DFT results

Within RPBE, a cluster of 6 Mo atoms on TiN(111) where the next N layer is replaced in full by F (most stable cluster geometry obtained, surface reaction not included) (remark: the same calculation in r2SCAN+rVV10 missed its lab check; rests on an intact structure that is metastable against reacting with the surface; an idealized termination) is found to have a binding energy per atom against isolated adatoms (positive if bound) of 2.99 eV, an energy to detach one atom as an isolated adatom of 4.29 eV, an energy per atom relative to the bulk metal of 2.65 eV, a binding energy per atom against free atoms (positive if bound) of 3.00 eV and an energy to split into adsorbed clusters of 3 and 3 atoms of 5.89 eV. Zn_2/AlN(10-10) (clean surface) (most stable cluster geometry obtained, surface reaction not included) was studied in HSE06+D3(BJ)//r2SCAN+rVV10 (remark: the same calculation in r2SCAN+rVV10 missed its lab check), where its binding energy per atom against isolated adatoms (positive if bound) equals -0.03 eV, its energy to detach one atom as an isolated adatom equals -0.07 eV and its binding energy per atom against free atoms (positive if bound) equals 1.01 eV. Within r2SCAN+rVV10, Al_3/h-BN monolayer (most stable cluster geometry obtained, surface reaction not included) (remark: this method missed its lab check) is found to have a binding energy per atom against isolated adatoms (positive if bound) of 1.23 eV, an energy to detach one atom as an isolated adatom of 2.12 eV, an energy per atom relative to the bulk metal of 2.22 eV and a binding energy per atom against free atoms (positive if bound) of 1.52 eV. Within r2SCAN+rVV10, Sb_5/GaN(10-10) (clean surface) (most stable cluster geometry obtained, surface reaction not included) (remark: this method missed its lab check; a larger cell may hold a lower, longer shape) is found to have a binding energy per atom against isolated adatoms (positive if bound) of 0.98 eV, an energy to detach one atom as an isolated adatom of 1.12 eV, a binding energy per atom against free atoms (positive if bound) of 3.34 eV and an energy to split into adsorbed clusters of 3 and 2 atoms of 1.46 eV.